δ-MoN (space group No. 186), -1.5% (0001) biaxial strain | r2SCAN | density of states within about 0.4 eV of the Fermi level 0.378 states/eV per atom | energy relative to the unstrained cell 9.495 meV/atom | mean in-plane stress, positive in tension -9.882 GPa